zinc-blende GaP (F-43m), vacancy of Ga, charge 0, spin 3/2, about Td symmetry, nucleus: P with 4 Ga at 2.36 to 2.38 Å, 3.9 Å from the atom with the most spin, mean of 12 alike; DFT-HSE06 (remark: the isotropic part lacks core polarization); principal ³¹P hyperfine value (smallest in size) 5.78 MHz; principal ³¹P hyperfine value (middle in size) 6.03 MHz; principal ³¹P hyperfine value (largest in size) 21.8 MHz
zinc-blende indium(III) phosphide, O_P, charge 0, spin 1/2, about Td symmetry, nucleus: P with 4 In at 2.56 Å, 7.23 Å from the atom with the most spin, mean of 12 alike, the lower in isotropic coupling's size of 2 such; DFT-HSE06 (remark: the isotropic part lacks core polarization); principal ³¹P hyperfine value (smallest in size) 2.81 MHz; principal ³¹P hyperfine value (middle in size) 2.90 MHz; principal ³¹P hyperfine value (largest in size) 3.75 MHz